Simulation summary

Compound & Space group & System & Method & Remark & Result \\
\hline
Ga$_{2}$O$_{3}$ (amorphous) & - & reaction Ga-O + H2O → Ga-OH + H-O of one molecule with one Ga-O bond, attack on Ga bonded to 5 O, cleaving one typical 1.84 Å bond to O that links 3 Ga, at 99° and 129° to that bond & r²SCAN+rVV10 & barely checked against measurements; a learned potential made the glass; other bonds change too; probably about 0.2 eV too low, to judge by coupled cluster on molecules; the search is unsure in glasses with a metal; includes the molecule's move from another atom, where it may react more easily; the attacked bond doesn't fully break & activation energy E$_{a}$ from the lowest-energy pre-reaction state at the bond 1.86 eV \\
amorphous 2:1:2 indium-gallium-zinc oxide & - & In atom (neighbours O at 2.03, 2.05, 2.12, 2.23 and 2.43 Å; nearest metal Zn at 3.15 Å; 2.76 Å from the defect) at interstitial H (charge +1; as a hydroxyl; nearest metals Zn at 2.4 Å, Zn at 2.5 Å, In at 2.8 Å, Ga at 3.0 Å and In at 3.1 Å) & LAK on r²SCAN geometries & such values missed their lab check, which had only other elements; a learned potential made the glass & indium-115 quadrupolar coupling C_Q -293 MHz; electric-field-gradient (EFG) asymmetry η 0.80 \\
gaseous Ru(PhEt)(chd)⁻ & - & doublet, anion of: (1,3-cyclohexadiene)(ethylbenzene)ruthenium & ωB97X-D3(BJ) & the ion is at best metastable & ZPVE 7.638 eV \\
BaZrO$_{3}$ in its perovskite form & - & I4/mcm film in (001) orientation, strained -2% along both in-plane directions, a ≤ b in the pseudocubic basis & PBEsol & not checked against measurements & lattice constant a 4.094 angstrom; b-axis lattice constant 4.094 angstrom; c 4.240 angstrom; formula-unit volume 71.09 Å3; mean octahedron–anion–octahedron bond angle 169.1 deg \\
HfSiO$_{4}$ & I4$_{1}$/amd & germanium-on-hafnium substitution (Ge$_\text{Hf}$), charge -1, spin 1/2, about C2v symmetry, nucleus: Si with 4 O at 1.62 to 1.63 Å, 3.7 Å from the atom with the most spin, mean of 2 alike & HSE06 & this charge is never the stable one & Voronoi spin population of the atom 0.005 electrons; atomic s spin population ρ$_{s}$ (PAW sphere) 0.001 electrons; p-orbital spin population in the atom's PAW sphere 0.003 electrons; d-projected spin magnetization within the atom's PAW sphere 0.002 electrons \\
one K atom on free-standing graphene with a 21.8° tilt boundary of pentagons and heptagons & - & where it lands & r²SCAN+rVV10 & the spin state depends on the k-mesh & Hirshfeld-partitioned spin magnetization on K 0.00 μB; total spin magnetic moment 0.6 μB \\
polar o-HfO$_{2}$ co-doped on the cation sublattice with Y (6.25%) and Ta (6.25%) & - & (001) film, -2% biaxial strain, one Hf$_{28}$Y$_{2}$Ta$_{2}$O$_{64}$ SQS & r²SCAN+rVV10 & - & density ρ 10.502 g/cm³; effective frequency of the polar phonons 326 cm-1 \\
alpha-Al$_{2}$O$_{3}$ & - & tin-on-aluminum substitution (Sn$_\text{Al}$), charge 0, spin 1/2, about C3 symmetry, nucleus: Al with 6 O at 1.85 to 1.97 Å, 3.67 Å from the atom with the most spin, mean of 3 alike & r²SCAN on HSE06 geometries & this charge is never the stable one; the isotropic part lacks core polarization & ²⁷Al Fermi contact coupling A$_{iso}$ 3.20 MHz; b(²⁷Al) = (A$_{∥}$ − A$_{iso}$)/2 0.28 MHz \\
a-TiO$_{2}$ with an OH site density of 4.1 sites/nm² & - & reaction O-[C3H9Si]* + MoO2Cl2 → O-MoOCl2(O[C3H9Si])* at a full inhibitor layer of (dimethylamino)trimethylsilane (bound by SiMe3(NMe2) + H* → SiC3H9* + C2H7N; 3.4 per nm²), supercell area 1.46 nm², p$_{gas}$ = 10 Pa & transition-state theory on HSE06-D3(BJ)//r²SCAN+rVV10 & not checked against measurements; one patch of a glass that a learned potential made; the product can fall back, so it assumes a further step that takes 1 s; with estimated vibrations & log10 of the net turnover frequency in s⁻¹ at 250 °C, neglecting competing reactions -8.8; log10 of the net turnover frequency in s⁻¹ at 400 °C, neglecting competing reactions -9.5; log10 of the net turnover frequency in s⁻¹ at 550 °C, neglecting competing reactions -10.3 \\
3C-SiC & - & tantalum-on-carbon substitution (Ta$_\text{C}$), each chemical potential set to the energy per atom of the pure element & r²SCAN with HSE06 band edges & not converged with the cell's size; not checked against measurements & formation energy with the Fermi level at midgap 8.09 eV; ground-state defect charge for E$_{F}$ − E$_{V}$ = E$_{g}$/2 1 e \\
amorphous InGaZnO4 (cooled at 270 K/ps) & - & Ga atom (bonded to 4 O at 1.82 to 1.89 Å), defect-free, quenched sample 5 & HSE06 on r²SCAN geometries & such values missed their lab check; a learned potential made the glass & ⁷¹Ga quadrupolar coupling constant C_Q -16.4 MHz \\
gas-phase dissociation PhEt → CH2Ph + CH3 & - & parent molecule: ethylbenzene & PBE0-D3(BJ)//ωB97X-D3(BJ) & not checked against measurements & bond dissociation energy (BDE) at 0 K 3.19 eV \\
gas-phase reaction Y(MeCp)3 → Y(MeCp)2 + MeCp & - & - & r²SCAN-D4//PBE0-D3(BJ) & not checked against measurements & bond dissociation enthalpy (BDE) at 298 K 367.0 kJ/mol \\
gas-phase dissociation 4-MeOC6H4NH2 → C7H7O (SMILES COc1cc[c]cc1) + NH2 & - & parent molecule: 4-methoxyaniline & B2GP-PLYP-D3(BJ)//ωB97X-D3(BJ) & not checked against measurements & bond dissociation energy (BDE) at 0 K 4.41 eV \\
amorphous InZnO_x (In/Zn = 1/3) & - & O atom (neighbours Zn at 1.97 Å (which has 4 O), Zn at 2.03 Å (4 O), Zn at 2.15 Å (4 O), In at 2.19 Å (4 O); 3.52 Å from the defect) at an O vacancy (charge +1; the missing O was bonded to 2 In and 1 Zn; nearest metals Zn at 1.8 Å, In at 2.2 Å, In at 2.3 Å, Zn at 3.2 Å and Zn at 3.3 Å) & HSE06 on r²SCAN geometries & not checked against measurements; a learned potential made the glass; it may ionize in a larger cell; this form is never the stable one in HSE06 & ¹⁷O Fermi contact term -43.7 MHz; principal ¹⁷O hyperfine coupling constant of smallest magnitude -32.4 MHz; intermediate-magnitude ¹⁷O A-tensor principal component -32.5 MHz; ¹⁷O hyperfine tensor eigenvalue of greatest magnitude -66.3 MHz \\
clean (111) surface of aluminum & - & surface Al atom (bonded to 9 Al, and to Zr of the adsorbate; level with the adsorbate-free surface's top heavy atom; one of 2 alike) beside intact adsorbed ZrCl4, coverage 0.91 × 10¹⁴ cm⁻² & r²SCAN+rVV10 & - & shortest Al–Al bond length 2.78 angstrom; max. Al-Al bond distance 2.91 angstrom; Al(surface)-Zr(adsorbate) bond distance 2.89 angstrom \\
H-covered Si(001)-(2×1) with rebonded SB step edges, apart from the reacting sites & - & reaction SnCl4(g) → SnCl3* + Cl* (dissociative adsorption) at two neighbouring rebonded atoms at a step's foot (bare Si and bare Si), 4.73 nm² surface cell & r²SCAN+rVV10 & - & change in zero-point energy from the separated reactants to the product 0.03 eV \\
rutile SnO2 & P42/mnm & Cu migration by the interstitial mechanism, path: the lowest for long-range travel along one line, charge +2 & HSE06 & the supercell may bias an open shell's anisotropy; not checked against measurements & slope of migration energy vs. tensile biaxial strain in the (001) plane -22 meV/%; change in migration barrier per unit tensile strain, uniaxial stress along [100] -5 meV/% \\
tetragonal (P42/nmc) ZrO2 with Sr on 3.12% of the cation sites and compensating vacancies on 1.56% of the O sites & - & clamped to the polar phase's (111) plane at +2% biaxial strain, in its own lowest orientation, one quasi-random Zr31SrO63 cell & r²SCAN+rVV10 & not checked against measurements; the tetragonal cell is distorted, and is tetragonal only on average & shortest edge length of the pseudo-cubic unit cell 5.135 angstrom; length of the middle pseudocubic axis 5.139 angstrom; longest pseudocubic lattice parameter 5.226 angstrom \\
Ge-Si bond oxidation by HO$_{2}$⁻(aq) (Ge(OSiH$_{3}$)$_{3}$-SiH$_{3}$ cluster, model for SiGe under native oxide) & - & 3 extra explicit H2O, [etchant] = 1 M, multistep oxidation pathway & LC-ωPBE-D3(BJ)/SMD//B3LYP-D4 & this method missed its lab check; the change with temperature is unreliable; another path, with a much lower barrier, may be taken instead; ωB97M-V's barriers for Ge and SiGe are far above those from measured etch rates & log10 of the Eyring rate constant per bond (s⁻¹) at 80 °C and 1 M etchant 3.1 \\
gaseous W(CO)5(NH3)⁻ & - & doublet, anion of: amminepentacarbonyltungsten & ωB97X-D3(BJ) & - & shortest central atom–ligand distance d(W–C) 1.956 angstrom; longest W–C distance from the central atom to a ligand 2.045 angstrom; W–N interatomic distance 2.442 angstrom; C-W-C bond angle (min.) 90 deg; ∠(C–W–C)_max 179 deg; smallest ∠(C–W–N) 89 deg \\
Si$_{0.5}$Ge$_{0.5}$(100)-(2×1):H with one H per dimer atom & - & Hf atom (in C4H12HfO4; bonded to 4 O, and to Ge of the surface) of reacted Hf(OMe)4 (inserted into a surface Ge-Si bond), coverage 0.82 × 10¹⁴ cm⁻² & r²SCAN ΔSCF on r²SCAN+rVV10 geometries & its lab check passed, but had no case like this; one random arrangement of the alloy; its calibration, in a metal, may not carry over; other products may be lower; less sure for a transition metal in a compound & Hf 4f7/2 binding energy (referenced to the vacuum level of the adsorbate-free surface, calibrated to one measured line) 20.82 eV \\
the reaction CH3C(CH2)CH2* + O* → CH3C(CH)CH2* + OH* on Mo(110) & - & - & harmonic transition-state theory on rev-vdW-DF2 & this method missed its lab check on barriers & log₁₀(k$_{1}$/s⁻¹), forward step, per site with θ = 1 for each adsorbed reactant, T = 200 °C -0.4; log₁₀(k$_{1}$/s⁻¹), forward step, per site with θ = 1 for each adsorbed reactant, T = 300 °C 2.0; log₁₀(k$_{1}$/s⁻¹), forward step, per site with θ = 1 for each adsorbed reactant, T = 400 °C 3.6; base-10 logarithm of the per-site reverse rate constant in s⁻¹ at 300 °C and unit coverages 8.4 \\
interstitial N at the coincidence interface of C54 TiSi2(001) with two sheets of graphene & - & one solute atom per 0.59 nm², matched at 1:4 surface cells, rotated by 0.1°, graphene strained by -2.8% and -3.4%, with a the shortest axis and c the longest & r²SCAN+rVV10 & the same calculation in r2SCAN missed its lab check; an idealized interface, with no sites tried inside the graphene; may not be fully relaxed & Rice-Wang strengthening potency per solute atom for solute remaining on graphene after fracture (negative for an embrittler) 5.81 eV; change in the work of separation per area (solute on the graphene fracture surface) 1.58 J/m² \\